{"compound": "Cd2MgBeS2Se2", "space_group": "Pm", "method": "PET-OMat-S (machine-learned potential)", "speed of sound (shear waves, polycrystal) [km/s]": 2.151, "θ_D^el [K]": 249.7}
{"compound": "Bi3AlO", "space_group": "Pm-3m", "method": "vdW-DF3-opt1", "computed electronic band gap [eV]": 0.0}
{"compound": "La2Pd4Pt3AuAg2", "space_group": "Pm", "method": "DFT-r2SCAN", "mean interatomic distance between platinum and its 6 nearest neighbouring atoms [Å]": 2.703, "mean interatomic distance between gold and its 6 nearest neighbouring atoms [Å]": 2.718}
{"compound": "Li2CaOS", "space_group": "P4/mmm", "method": "DFT-PBEsol", "c13 [GPa]": 27.94, "c33 [GPa]": 146.0, "c44 [GPa]": 44.11, "Poisson's ratio ν_H in the Hill approximation": 0.206, "polycrystalline longitudinal sound velocity [km/s]": 7.610, "speed of sound (shear waves, polycrystal) [km/s]": 4.631}